First-principles data

Compound, Space group, System, Theory, Result, lab value
CaCrBr5Cl, "P1, No. 1", -, PBEsol+DMFT, maximum PM-phase persistent d-shell moment 3.154 μ_B; largest instantaneous d-shell magnetic moment 3.380 μ_B, -
NaIBr6, "R-3, No. 148", -, vdW-DF-C09, VRH shear modulus G 9.91 GPa; E_VRH 26.29 GPa; elastic modulus C11 44.12 GPa; elastic modulus C12 20.08 GPa; elastic modulus C13 17.16 GPa, -
GaAlNAs, "R3m, No. 160", -, r2SCAN, mean atomic volume 16.1 Å^3/atom, -
La3CuSnSe7, "P6_3, No. 173", "biaxial ε∥ = +1.2%, (0001) plane", r2SCAN, cell length a 10.90 Å; unit-cell parameter c 6.285 Å; mass density 5.915 g/cm^3; mean nearest-neighbour distance 2.593 Å; shortest bond length from Sn to its first coordination sphere 2.486 Å; distance from tin to the furthest atom in its first coordination sphere 2.544 Å, "unstrained La3CuSnSe7 (hexagonal, P63): a = 10.721, c = 6.277 Å, density = 6.1208 g/cm³ (calculated from X-ray cell)"